Q: What does DFT (LDA) give for the (100) surface of tetragonal Sc2PdSi2 (P4/mbm) (12.6 Å thick layer)?
A: The DOS within ~0.2 eV of EF is 0.668 states/eV per atom.

Task: estimate the hybrid DFT (HSE06) result for hexagonal Ti4SiC2S (P-6m2).
Answer: DOS within ~0.2 eV of EF 0.311 states/eV per atom

Task: estimate the vdW-DF-C09 result for a sheet of Hf2TaSe6 (R-3) (1 layer) (remark: doubtful).
Answer: DOS within ~0.2 eV of EF 0.449 states/eV per atom

Q: What does hybrid DFT (HSE06) give for trigonal NiBiTe (P3m1)?
A: The DOS within ~0.2 eV of EF is 0.326 states/eV per atom and the Fermi velocity averaged over the Fermi surface is 8.963 10⁵ m/s.

Q: What does r2SCAN+D3(BJ)-ATM give for a sheet of ZrSnTe4 (P2/m) (2 layers) (remark: doubtful: the cells may differ in a second way, such as a distortion that only some of them made, so their differences needn't come from the stated change)?
A: The DOS within ~0.2 eV of EF is 0.259 states/eV per atom.

Task: estimate the vdW-DF-cx result for tetragonal Nb2Ru3In (P4/mmm).
Answer: DOS within ~0.2 eV of EF 0.850 states/eV per atom

Q: What does r2SCAN+D3(BJ) give for the (11-20) surface of Sc5C (R-3m) (4.9 Å film)?
A: The DOS within ~0.2 eV of EF is 1.537 states/eV per atom.

Task: estimate the N12 result for K2TiF5 (Immm).
Answer: DOS within ~0.2 eV of EF 0.368 states/eV per atom, near-EF spin polarization 100 % and largest atomic spin magnetic moment 0.887 Bohr magnetons

Q: What does DFT (r2SCAN) give for the (101) surface of ZrV2Ga4 (I4/mmm) (8.0 Å film)?
A: The DOS within ~0.2 eV of EF is 0.741 states/eV per atom.

Task: estimate the HLE17 result for the (001) surface of tetragonal Hf2Sb (I4/mmm) (4.7 Å thick layer).
Answer: DOS within ~0.2 eV of EF 1.225 states/eV per atom

Q: What does hybrid DFT (HSE06) give for a (110) film of Cu8Sb (about 11 Å thick, with Ag for the outermost Cu)?
A: The DOS within ~0.2 eV of EF is 0.290 states/eV per atom.

Task: estimate the DFT (r2SCAN) result for the (10-10) surface of hexagonal Mg2Si (P-62m) (18.2 Å thick layer).
Answer: DOS within ~0.2 eV of EF 0.179 states/eV per atom

Q: What does DFT (r2SCAN) give for rhombohedral MoPd4 (R-3m)?
A: The DOS within ~0.2 eV of EF is 1.142 states/eV per atom.

Task: estimate the EV93 result for the (100) surface of orthorhombic WSi2C3 (Imm2) (6.1 Å thick layer).
Answer: DOS within ~0.2 eV of EF 0.431 states/eV per atom

Q: What does DFT (r2SCAN) give for the (100) surface of La2Ni2Au (Cmmm) (7.8 Å film)?
A: The DOS within ~0.2 eV of EF is 0.758 states/eV per atom.

Q: What does DFT (LDA) give for the (10-10) surface of trigonal HfNb2C3 (P-3m1) (5.5 Å thick layer)?
A: The DOS within ~0.2 eV of EF is 0.665 states/eV per atom.

Task: estimate the BLYP result for the (110) surface of cubic RhNiZn2 (Fm-3m) (4.1 Å thick layer).
Answer: DOS within ~0.2 eV of EF 1.142 states/eV per atom

Task: estimate the r2SCAN+rVV10 result for the (10-10) surface of Sc3AgIn2 (P-3m1) (12.8 Å film).
Answer: DOS within ~0.2 eV of EF 0.793 states/eV per atom

Task: estimate the DFT (r2SCAN) result for the (101) surface of tetragonal Ba9In4 (I4/m) (16.2 Å thick layer).
Answer: DOS within ~0.2 eV of EF 1.046 states/eV per atom

Q: What does r2SCAN+D3(BJ) give for hexagonal CaYPd4Al2 (P-6m2)?
A: The DOS within ~0.2 eV of EF is 0.494 states/eV per atom.

Task: estimate the DFT (r2SCAN) result for a (010)-cut slab of Ca2AlSi (film thickness ~11 Å, plane indexed on the ordered lattice, Zr replacing the outermost Ca atoms).
Answer: DOS within ~0.2 eV of EF 0.893 states/eV per atom

Task: estimate the DFT (r2SCAN) result for a (010)-cut slab of IrNiO4 (~12 Å thick ({110} of the parent tetragonal lattice), outermost O replaced by C) (remark: doubtful: the cell isn't fully relaxed).
Answer: DOS within ~0.2 eV of EF 0.443 states/eV per atom, near-EF spin polarization 17.96 % and largest atomic spin magnetic moment 1.413 Bohr magnetons

Q: What does r2SCAN+rVV10 give for the (100) surface of NiCu3 (I4/mmm) (3.6 Å film)?
A: The DOS within ~0.2 eV of EF is 0.730 states/eV per atom.

Q: What does DFT (PBEsol) give for the (101) surface of tetragonal TaV2Mn3 (P4/mmm) (8.3 Å thick layer)?
A: The DOS within ~0.2 eV of EF is 0.942 states/eV per atom.